formula  space group  case  lab value  method  remark  result
C5H13Cl3N2Mn  P21  -  -  SevenNet-0+D3(BJ) (machine-learned potential)  -  formation energy from the elements -0.45 eV per atom
Ba1 Rh2 Sn1  P63/mmc  -  -  MACE-MPA-0 (machine-learned potential)  -  formation energy from the elements -0.45 eV per atom
V5Se4  I4/m  -  -  DFT-r2SCAN  -  formation energy from the elements -0.73 eV per atom
Ca2 Cr1 O4  I4/mmm  spins alternating (101) planes  -  DFT-r2SCAN  -  average DOS within approximately ±0.4 eV of the Fermi level 0.351 states/eV per atom; largest atomic spin magnetic moment 1.850 μB
BaMg2Au2  I4/mmm  +1.5% uniaxial strain along [001]  -  DFT-r2SCAN  -  mean transverse strain ε_trans -0.482 %
C1 Ge4 Si1 Sn4  P1  +1% biaxial strain in the (001) plane, other dimensions held  -  DFT-r2SCAN  -  average nearest-neighbour interatomic distance 2.322 angstrom; min. Ge–1NN distance 2.432 angstrom; maximum first-shell Ge–neighbour separation r_max 2.685 angstrom
As1 Ge1 Zr3  Cmcm  -  -  DFT-PBEsol  -  θ_D from elastic constants 286.9 K
C5H4O3  P21/c  -  -  vdW-DF2  doubtful  hole effective mass (harmonic mean over directions) 6.488 m0
Pt1 Ta4 Ti5  P4/mmm  -  -  MACE-MPA-0 (machine-learned potential)  -  G_H 26.42 GPa; polycrystalline Young's modulus (Hill) 74.60 GPa; stiffness matrix element C11 168.6 GPa; stiffness matrix element C12 146.2 GPa; stiffness matrix element C13 127.3 GPa; stiffness matrix element C33 144.9 GPa
Mo1 O2 V1  R-3m  -  -  DFT-PBEsol  -  average DOS within approximately ±0.2 eV of the Fermi level 0.596 states/eV per atom; Fermi-surface average of v_F 3.735 10⁵ m/s
dinickel germanide  Pnma  -  -  DFT-r2SCAN  -  volume 11.6 A^3/atom
UPt  Cmcm  +1.2% biaxial strain in the (001) plane  unstrained UPt (CrB type, Cmcm): saturation moment per atom 0.113 μB  DFT-PBEsol  doubtful: a label or description may not fit the structure that was computed  magnetic moment per atom 0.50 μB per atom